First-principles data

[PBEsol] VPd2 in Immm, (100) surface, 6.7 Å film: net magnetic moment μ = 0.32 μ_B/atom
[PBEsol] Co4Pt3 in I4/mmm, (100) surface, 4.0 Å film: net magnetic moment μ = 1.30 μ_B/atom
[PBEsol] GaMn3, thin film exposing the (10-10) face, around 9 Å in thickness (remark: not the ground state; doubtful: the cells may be in different spin or electronic states, so their differences needn't come from the stated change): net magnetic moment μ = 0.07 μ_B/atom
[HSE06] Rb2RuI6 in Fm-3m, (111) surface, 19.1 Å film: net magnetic moment μ = 0.22 μ_B/atom
[PBEsol] Al2GdSi2 (11-20) in P-3m1, trigonal, 4.2 Å thick: net magnetic moment μ = 1.40 μ_B/atom
[r2SCAN+rVV10] Ni4Pd2Pt (11-20) in R3m, rhombohedral, 6.6 Å thick: net magnetic moment μ = 0.67 μ_B/atom
[PBEsol] O8TiVW2 (100) in Imm2, orthorhombic, 10.1 Å thick: net magnetic moment μ = 0.05 μ_B/atom
[SOGGA] CoMn5 in Cmmm, orthorhombic (remark: doubtful: the run may have ended in a false, metastable or unconverged electronic or spin state): net magnetic moment μ = 0.00 μ_B/atom
[SOGGA] ytterbium orthovanadate (YbVO4) in I4_1/amd, tetragonal, (100) slab, 10.5 Å thick (remark: 4f moments left out): net magnetic moment μ = 0.00 μ_B/atom
[PBEsol] Co2NiPd2 (11-20) in R3m, rhombohedral, 3.9 Å thick: net magnetic moment μ = 1.07 μ_B/atom
[r2SCAN] Br6K2U in Fm-3m, cubic: net magnetic moment μ = 0.22 μ_B/atom
[PBEsol] AsNpS (100) in P4/nmm, tetragonal, 5.7 Å thick: net magnetic moment μ = 1.11 μ_B/atom
[HSE12s] Ni7Zn3 (110) in C2/m, monoclinic, 10.3 Å thick: net magnetic moment μ = 0.64 μ_B/atom
[r2SCAN] Co4MoNb (10-10) in P-3m1, trigonal, 12.1 Å thick (remark: doubtful): net magnetic moment μ = 1.01 μ_B/atom
[r2SCAN+rVV10] FeNb2S6 in C2/m: net magnetic moment μ = 0.27 μ_B/atom
[r2SCAN+rVV10] MnNiP (001) in P4/nmm, tetragonal, 11.6 Å thick: net magnetic moment μ = 1.31 μ_B/atom